Computed values

* aqueous-phase transformation of octahedral [MgF(H2O)5]⁺ (S = 0) into trigonal bipyramidal [MgF(H2O)4]⁺ (S = 0), atom balance closed with H2O(liq): LC-ωPBE-D3(BJ)/SMD//B3LYP-D4 with no outer waters (remark: not checked against measurements) standard Gibbs free energy change at 25 °C 6.1 kJ/mol
* amorphous InGaZnO4 with a low mass density of 4.75 g cm⁻³, O atom (bonded to 2 In and 1 Zn at 1.87 to 2.10 Å), defect-free, melt-quenched sample 4: r²SCAN (remark: such values missed their lab check; a learned potential made the glass) ¹⁷O quadrupolar coupling constant C_Q 5.00 MHz, η_Q 0.17